{"compound": "Si-I", "system": "interstitial carbon, charge -1, spin 1/2, about Cs symmetry, nucleus: C with 3 Si at 1.76 to 1.81 Å, part of the defect, 1.76 Å from the atom with the most spin", "method": "PBEsol on HSE06 geometries", "remark": "rough, as it's sensitive to the k-mesh", "isotropic HFCC for ¹³C [MHz]": 2.73, "dipolar ¹³C hyperfine coupling constant T (A∥ = a_iso + 2T) [MHz]": 1.14}
{"compound": "single Sb adatom on freestanding graphene with a six-atom vacancy where one complete ring is removed", "method": "HSE06+rVV10 on r2SCAN+rVV10 geometries", "remark": "the same calculation in r2SCAN+rVV10 missed its lab check", "E_ads at the most favorable site, referenced to the isolated atom, positive for binding [eV]": 5.96, "energy relative to an adatom on the pristine sheet at its deepest site [eV]": -5.77}
{"compound": "polar Pca2₁ HfO2 containing Co on 6.25% of cation sites together with compensating O-site vacancies on 3.12% of O sites", "system": "fully relaxed, one Hf30Co2O62 special quasirandom structure (SQS), single-domain, x_1 along the long axis and x_3 along P, with P referenced to fluorite", "method": "DFT-r2SCAN", "remark": "not checked against measurements", "piezoelectric tensor element e33 [C/m2]": -1.07, "piezoelectric tensor element e31 [C/m2]": -1.69, "piezoelectric tensor element e32 [C/m2]": -1.46, "piezoelectric tensor element e15 [C/m2]": -0.28, "piezoelectric tensor element e24 [C/m2]": 0.50}
{"compound": "gas-phase dissociative electron attachment e⁻ + Mg(vinyl)Cl → Mg(vinyl) + Cl⁻", "method": "r2SCAN-D4//ωB97X-D3(BJ)", "remark": "not checked against measurements", "0 K thermochemical limit for the reaction [eV]": 1.25}
{"compound": "TaCl5 adsorbed on bare anatase TiO2(101)", "system": "coverage 0.86 per nm², intact", "method": "rev-vdW-DF2//r2SCAN+rVV10", "remark": "not checked against measurements", "adsorption energy E_ads (negative = exothermic) [eV]": -1.73}
{"compound": "cyclo[CCH(O)CHCHCHCH] adsorbed on Mo(111)", "method": "rev-vdW-DF2", "remark": "this method missed its lab check", "ΔE_f (vs. H2O(g), CH4(g), H2(g)) [eV]": 4.56}
{"compound": "substitutional S on Ti sites at the (131) twin boundary of C54-TiSi2", "system": "Γ = 1/0.73 atoms/nm², orthorhombic axes labelled so that a < b < c", "method": "DFT-PBEsol", "remark": "not checked against measurements", "effect of solute on work of separation, per solute atom, Rice-Wang (positive = cohesion-enhancing, negative = embrittling), without solute rearrangement to other surface sites [eV]": -2.47}
{"compound": "gas-phase reaction Al(N(CH3)2)2I → Al(N(CH3)2)(CH3N)I + CH3", "method": "a collision-limit estimate on PBE0-D3(BJ) with Lindemann falloff", "remark": "not checked against measurements", "log10 of the upper-bound first-order rate constant (s⁻¹) at 300 °C under 100 Pa of N2": -12.2}